Computed values

[HISS+SOC] CdGa4P4Se (R3m), +5.4% shear strain between [1-100] and [11-20]: calculated direct band gap = 2.277 eV
[rev-vdW-DF2] MgZn5CdO7 (Cm, #8): calculated direct band gap = 0.707 eV
[HSE06] ordered Mg0.25Cd0.25Zn0.5Te (R3m, #160): calculated direct band gap = 1.994 eV
[HSE06] ordered Ba0.5Sr0.5PtO3 (Amm2, #38), constrained to the BaCaPt2O6 lattice: calculated direct band gap = 2.635 eV
[PBE0] Cd5S2SeTe2 (R3m): calculated direct band gap = 1.462 eV
[RS-DDH] CsNaZn2P2 (P-3m1): calculated direct band gap = 1.493 eV
[QSGW] YSeF (P6_3/mmc, #194): calculated direct band gap = 3.513 eV
[LDA] LiMgP (R-3m, #166): calculated direct band gap = 2.011 eV
[HSE06] wurtzite InSb, [0001]–[1-100] shear strain: +3% (remark: doubtful: the gap is so narrow that the bands may be crossed or inverted): calculated direct band gap = 0.146 eV; vs experiment: unstrained InSb (ZnS type, F-43m): band gap 0.17 eV (298 K)
[LC-ωPBE] NaBiSe2 (R-3m, #166): calculated direct band gap = 6.093 eV
[HSE06] TlPF6 (R-3m, #166), biaxial ε∥ = +1.6%, (0001) plane: calculated direct band gap = 7.457 eV
[HSE06] MgZn2S2Se (Imm2, #44): calculated direct band gap = 3.235 eV
[SCAN+rVV10] rhombohedral KIO3 (R3m, #160): calculated direct band gap = 2.408 eV; vs experiment: KIO3 (P1): optical gap 4.02 eV (single crystal, 298 K, optical absorption edge)
[vdW-DF2] HfMo2O8 (P-3m1), -2.4% biaxial strain in the (0001) plane: calculated direct band gap = 3.185 eV
[LDA] ordered Sn0.5Si0.5O2 (Cmmm, #65), biaxial ε∥ = +1%, (010) plane: calculated direct band gap = 1.903 eV
[HISS] InTaO4 (I4_1/a, #88), constrained to the BiTaO4 lattice: calculated direct band gap = 4.894 eV
[HSE06] ordered AlAs0.6Sb0.4 (I-4m2, #119): calculated direct band gap = 1.616 eV
[HSE06] SrYAgSe3 (Cmcm, #63): calculated direct band gap = 2.397 eV
[optB88-vdW] LaScCS (R3m, #160): calculated direct band gap = 0.445 eV
[HSE06] InGa3P3Sb (R3m): calculated direct band gap = 0.329 eV
[PBE0] NaAlAsH (P6_3mc, #186), under 6 GPa: calculated direct band gap = 4.304 eV
[HSE06+D3(BJ)] C2Cl4S2 (P2_1/c, #14), under 6 GPa: calculated direct band gap = 4.001 eV
[HSE06] LiHg2BSe4 (I-4, #82), biaxial ε∥ = +1.5%, (001) plane: calculated direct band gap = 1.535 eV, energy relative to the unstrained structure = 2.243 meV atom⁻¹, mean in-plane stress (negative in compression) = 1.023 GPa
[DD-PBE0] HgBr3 (C2, #5): calculated direct band gap = 3.874 eV
[GW (G0W0 from r2SCAN)] Sc2Hf2O7 (C2/m, #12): calculated direct band gap = 6.325 eV
[HSE06] CsBaCl3 (P4/mbm), on the lattice of CsSrCl3: calculated direct band gap = 6.553 eV
[r2SCAN] AgAl2O3Cl (Cm, #8): calculated direct band gap = 2.481 eV
[HLE17] Mg3CdS4 (P-43m), -2.25% uniaxial strain along [001], other dimensions held: calculated direct band gap = 3.809 eV
[LDA] ordered GeS0.5Te0.5 (R3m, #160), under 6 GPa: calculated direct band gap = 0.252 eV
[PBE0] CaAl2Se4 (I422, #97): calculated direct band gap = 4.494 eV
[HSE06] BaBiPO6 (P312, #149): calculated direct band gap = 3.029 eV
[HSE06] SrSbBiO6 (P312, #149), uniaxial strain ε = +3% along [11-20]: calculated direct band gap = 3.280 eV